DFT results

HSE06 on r2SCAN geometries run on amorphous In-Ga-Zn-O (In:Ga:Zn = 2:1:3), O atom (bonded to 1 In and 3 Zn; 3.31 Å from the defect) at an O vacancy (charge +2; the missing O was bonded to 2 In and 1 Zn; nearest metals Zn at 2.3 Å, In at 2.3 Å, In at 2.8 Å, In at 3.1 Å and In at 3.2 Å) (remark: such values missed their lab check; a learned potential made the glass) finished: ¹⁷O QCC (C_Q) = -1.69 MHz
rev-vdW-DF2 run on subsurface interstitial F in stepped Ir(211), least tightly bound of 4 adsorbed F per cell (5.5 per nm²), incorporated at its most favorable site up to 2.15 Å into the slab, with the others kept on the surface (remark: a host atom moved far off its site; metastable, as a structure with a displaced host atom lies lower) finished: maximum displacement of a substrate atom due to all F atoms in the supercell = 1.46 Å, substrate deformation energy per supercell caused by all its F atoms = 2.18 eV
r2SCAN run on θ-CuAl₂(001) (Al-terminated)/α-quartz SiO₂(0001) (O-terminated) CSL interface with Ru in place of Al, solute coverage 1 atom per 1.08 nm², 3:5 coincidence cell, 15° rotation, SiO₂ strained 3.5% and -0.4% (remark: not checked against measurements; an idealized interface, with no sites tried inside the SiO2; the partner has distorted; a lower, rearranged form isn't counted; may depend strongly on the coverage; the solute relaxes over 1 Å off that site) finished: lowest segregation energy, referenced to a substitutional site in bulk CuAl₂ (negative values favour segregation) = -0.74 eV
r2SCAN run on interstitially incorporated Co in amorphous Al₃O₃N, in the +2 charge state, mean over the most stable site of each cell (remark: this method missed its lab check; a learned potential made the glass) finished: separation of the cobalt atom from its closest neighbor = 1.90 Å
r2SCAN on r2SCAN+rVV10 geometries run on SiO₂(101) (α-cristobalite, single SiOH: 4.9 nm⁻²), C atom (bonded to 3 H and C; one of 2 alike) of intact adsorbed GaMe2(OiPr), surface coverage 0.61 nm⁻² finished: ground-state QTAIM charge of C = 0.00 e, Bader charge of C with the core hole (hole charge included) = -1.10 e, ΔN_Bader of the adsorbate (core-hole state minus ground state, overestimates charge transfer) = 0.06, peak-to-peak variation of the initial-state carbon 1s shift among like atoms = 0.30 eV
HSE06 on r2SCAN geometries run on amorphous In-Ga-Zn-O (In:Ga:Zn = 5:1:6), O atom (bonded to 3 In and 1 Zn; 3.49 Å from the defect) at interstitial H (charge -1; as a hydroxyl; nearest metals Zn at 2.2 Å, Zn at 2.4 Å, In at 2.5 Å, Zn at 2.7 Å and In at 2.7 Å) (remark: such values missed their lab check; a learned potential made the glass; it may ionize in a larger cell; metals trap two of the electrons, and in HSE06 such forms are almost never as stable as charge +1) finished: ¹⁷O QCC (C_Q) = -3.64 MHz
RPBE on r2SCAN geometries run on HfC (Fm3̄m, No. 225), cobalt diffusion via vacancies, substitutional on the C site, paired with a C vacancy, chemical potentials limited by the elemental phases or spontaneous vacancy formation, competing compounds neglected (remark: the same calculation in r2SCAN missed its lab check; a lower path may be missing; diffusion in real samples may be far faster) finished: activation energy of diffusion with equilibrium vacancies, Hf-rich = 2.01 eV, activation energy of diffusion with equilibrium vacancies, C-rich = 3.13 eV
PBEsol run on sinoite (Si₂N₂O), Heᵢ, minimum-energy geometry along the jump path (remark: not checked against measurements) finished: relaxation volume in charge state 0 = 3.6 Å3